First-principles data

harmonic transition-state theory on optB88-vdW//rev-vdW-DF2 run on the reaction CH3CNHCH* → CH3CNHC* + H* on Ru(0001) (remark: the same calculation in rev-vdW-DF2 missed its lab check on barriers) finished: log10 k_f(200 °C) in s⁻¹ = 8.1, log10 k_f(300 °C) in s⁻¹ = 9.0, log10 k_f(400 °C) in s⁻¹ = 9.6, log10 of the backward rate constant in site⁻¹ s⁻¹ at 300 °C and unit coverages = 7.1